Computed values

r²SCAN+rVV10 run on α-AlF3(01-12) plus one AlF3 unit, reaction Al(PEt3)* + PEt3(g) → Al(PEt3)2* at the added Al atom (originally bonded to 5 F), in-plane supercell area: 1.92 nm2 (remark: not checked against measurements; a state may be metastable) finished: reaction energy of the ligand's uptake = -1.64 eV
r²SCAN+rVV10 run on fluorinated α-Al2O3(0001), with 10.2 F per nm², reaction Al(NH2)2* + F* + NH3(g) → Al(NH2)3* + HF(g) at a top Al atom (originally bonded to 3 F and 3 O), in a rebuilt form of the surface, 1.37 nm² cell (remark: not checked against measurements; the surface has many rebuilt forms, and lower ones may exist) finished: reaction energy of the ligand's uptake = 0.92 eV
r²SCAN+rVV10 run on unmodified (-111) face of monoclinic-phase HfO2, reaction Hf(dmae)2* + Hdmae(g) → Hf(dmae)3* + H* (on O) (dmae = 2-dimethylaminoethoxide) at a top Hf atom (originally bonded to 6 O), in-plane supercell area: 1.31 nm2 (remark: not checked against measurements; a state may be metastable; crowded by its periodic images) finished: reaction energy of the ligand's uptake = -1.19 eV
rev-vdW-DF2//r²SCAN+rVV10 run on Ni(111) with an adatom, reaction Ni* + CH3COOH(g) → Ni(CH3COO)* + 0.5 H2(g) at the added Ni atom (originally bonded to 3 Ni), 1.30 nm² cell (remark: not checked against measurements) finished: reaction energy of the ligand's uptake = -1.28 eV
RPBE//r²SCAN+rVV10 run on bare α-Fe2O3(01-12), reaction Fe* + CH3OH(g) → Fe(OCH3)* + H* (on O) at a top Fe atom (originally bonded to 5 O), 1.35 nm² cell (remark: not checked against measurements) finished: reaction energy of the ligand's uptake = -0.35 eV
ωB97M-V//r²SCAN+rVV10 run on ScF3(100) at its sixfold site, reaction Sc(PMe3)* + PMe3(g) → Sc(PMe3)2* at a top Sc atom (originally bonded to 6 F), 1.62 nm² cell (remark: not checked against measurements; a state may be metastable) finished: reaction energy of the ligand's uptake = 0.02 eV
RPBE//r²SCAN+rVV10 run on non-crystalline HfOF2, reaction HfI3* + F* + HI(g) → HfI4* + HF(g) at a top Hf atom (originally bonded to 6 F), in-plane supercell area: 1.39 nm2 (remark: not checked against measurements; a state may be metastable; one site of one small amorphous model) finished: reaction energy of the ligand's uptake = 1.27 eV
rev-vdW-DF2//r²SCAN+rVV10 run on GaF3(01-12) at its fivefold site, reaction Ga(NMe3)* + NMe3(g) → Ga(NMe3)2* at a top Ga atom (originally bonded to 5 F), in-plane supercell area: 2.01 nm2 (remark: not checked against measurements; a state may be metastable) finished: reaction energy of the ligand's uptake = 0.55 eV
RPBE//r²SCAN+rVV10 run on amorphous ZrF4, reaction Zr(NMe2)2* + F* + Ga(NMe2)3(g) → Zr(NMe2)3* + GaF(NMe2)2(g) at a top Zr atom (originally bonded to 6 F), 1.39 nm² cell (remark: not checked against measurements; a state may be metastable; one site of one small amorphous model) finished: reaction energy of the ligand's uptake = 0.41 eV
r²SCAN+rVV10 run on bare CuO(111), reaction CuCl2* + PMe3(g) → CuCl2(PMe3)* at a top Cu atom (originally bonded to 3 O), 1.39 nm² cell (remark: not checked against measurements; a state may be metastable; r2SCAN+rVV10 distorts this crystal's cell) finished: reaction energy of the ligand's uptake = -0.95 eV
RPBE//r²SCAN+rVV10 run on LaCl3 (10-10) surface, reaction La* + dmpe(g) → La(dmpe)* (dmpe = 1,2-bis(dimethylphosphino)ethane) at a top La atom (originally bonded to 8 Cl), in-plane supercell area: 1.96 nm2 (remark: not checked against measurements) finished: reaction energy of the ligand's uptake = -0.44 eV
rev-vdW-DF2//r²SCAN+rVV10 run on surface-fluorinated bixbyite In2O3(111) (F coverage: 3.4 atoms/nm²), reaction In* + NMe3(g) → In(NMe3)* at a top In atom (originally bonded to 3 O and 3 F), in-plane supercell area: 1.78 nm2 (remark: not checked against measurements; a state may be metastable) finished: reaction energy of the ligand's uptake = -0.64 eV
HSE06-D3(BJ)//r²SCAN+rVV10 run on BaF2 (111) surface, reaction Ba* + F* + HCl(g) → BaCl* + HF(g) at a top Ba atom (originally bonded to 7 F), in-plane supercell area: 1.48 nm2 (remark: not checked against measurements) finished: reaction energy of the ligand's uptake = -0.45 eV
HSE06-D3(BJ)//r²SCAN+rVV10 run on SnF4 (001) surface, reaction Sn* + F* + Zn(C2H5)2(g) → Sn(C2H5)* + ZnF(C2H5)(g) at a top Sn atom (originally bonded to 6 F), in-plane supercell area: 1.65 nm2 (remark: not checked against measurements) finished: reaction energy of the ligand's uptake = -1.39 eV
HSE06-D3(BJ)//r²SCAN+rVV10 run on YF3 (010) surface, reaction YBr* + F* + SiBr4(g) → YBr2* + SiFBr3(g) at a top Y atom (originally bonded to 8 F), in-plane supercell area: 1.66 nm2 (remark: not checked against measurements) finished: reaction energy of the ligand's uptake = -0.50 eV
HSE06-D3(BJ)//r²SCAN+rVV10 run on CoF2(110), reaction Co* + F* + Hacac(g) → Co(acac)* + HF(g) at a top Co atom (originally bonded to 5 F), 1.25 nm² cell (remark: not checked against measurements) finished: reaction energy of the ligand's uptake = -0.56 eV